Computed values

crystal & symmetry & case & method & remark & result \\
\hline
solid Zn4(OCH2tBu)4(Et)4 & - & molecular solid, space group: P42/n, formula units per primitive cell: 2 & r2SCAN-D4//rev-vdW-DF2 & the same calculation in rev-vdW-DF2 missed its lab check on differences between like compounds; melting and decomposition are ignored; this method overstates metal-organics' vapor pressures, on average over tenfold; a very soft mode may overstate the entropy and pressure & log10 of the vapor pressure in Pa at 175 °C 0.9 \\
W thermal ALD on W(110) with W(CO)₆ as the precursor and N₂O as the co-reactant & - & doses: 10 Pa for 2 s then 100 Pa for 10 s, with 5 s purges & a mean-field microkinetic model on r2SCAN+rVV10//rev-vdW-DF2 (worse than guessing on published processes) & this model missed its lab check; the model has no sink for the precursor's carbon, so any that stays limits growth; saturation is unsure, as dense layers rebuild the surface; self-limited growth & net per-cycle W growth at 400 °C 1.0 atoms/nm² \\
wurtzite AlN & - & (Hf(Al)–O(N)) defect complex, charge +1, spin 1/2, about C1 symmetry, nucleus: N with 3 Al at 1.87 to 1.90 Å and 1 Hf at 2.10 Å, 2.1 Å from the atom with the most spin & hybrid DFT (HSE06) & - & smallest-magnitude principal value of the ¹⁴N hyperfine tensor 11.6 MHz; ¹⁴N A-tensor eigenvalue of intermediate magnitude 11.7 MHz; A(¹⁴N) principal value (largest in magnitude) 17.1 MHz; part of the ¹⁴N hyperfine constant a_iso due to core-electron spin polarization -1.32 MHz \\
clean Pd(111) surface & - & O atom (in OH; bonded to H, and to 3 Pd of the surface) of the adsorbed product of the step H2O → OH* + H* (H2O dissociates at a bond to H), adsorbed at an areal density of 0.95/nm² & PBEsol ΔSCF on r2SCAN+rVV10 geometries & the product may have lower forms & binding energy of the O 1s photoemission line (zero at the Fermi level, calibrated using one measured line) 530.69 eV \\
amorphous In-Ga-Zn oxide (In:Ga:Zn = 10:1:1) & - & In atom (bonded to 5 O; 3.87 Å from the defect) at an O vacancy (charge +2; the missing O was bonded to 2 In and 1 Zn; nearest metals In at 2.4 Å, Zn at 2.5 Å, In at 2.6 Å, In at 3.3 Å and In at 3.6 Å) & HSE06 on r2SCAN geometries & such values missed their lab check, which had only other elements; a learned potential made the glass; the structure isn't a minimum in HSE06; includes a lasting rearrangement of the glass & ¹¹⁵In C_Q 291 MHz \\
HCl-induced rupture of the Zn–O bond of Zn(OH)(H₂O)₂–OZn(OH)(H₂O)₂ in aqueous medium (cluster representing an oxide of In, Ga, Zn or Sn, like IGZO or ITO) & - & 3 additional explicit water molecules, 1 M preassociated etchant, incoming ligand binds to the metal first & LC-ωPBE-D3(BJ)/SMD//B3LYP-D4 & this method missed its lab check; the metal has fewer neighbors than in many solids, so may react far more easily than its film; the metal may hold too few waters; ωB97M-V's barriers on metals are below measured ones; forms with a further bridge, which can be much lower, were left out & overall free-energy barrier ΔG‡ (25 °C, largest climb from the reactants or any earlier minimum) 42.9 kJ/mol; decadic logarithm of the Eyring–Polanyi rate per bond in s⁻¹ at 25 °C with the pre-formed etchant complex at 1 mol dm⁻³ 5.3 \\
gas-phase abstraction by CH₃ from Cu(dmap)2, giving Cu(CH₃N(CH₃)CH₂C(CH₃)O)(dmap) and CH₄ & - & dmap: 1-dimethylamino-2-propoxide & ωB97X-D3(BJ) & spin-contaminated & entropy of activation at 298 K with respect to the free reactants (singlet channel, 1 bar standard state) -139.8 J/(mol K); vibrational zero-point component of Δ‡H on the singlet PES referenced to the separated reactants -2.6 kJ/mol \\
cubic ordered Mg₀.₁₂₅Zn₀.₈₇₅Se & F4̄3m, No. 216 & K(Mg), atomically ordered alloy & r2SCAN with HSE06 band edges & this method missed its lab check & upper limit of the stable charge-state range 1 e; lowest stable charge state -1 e \\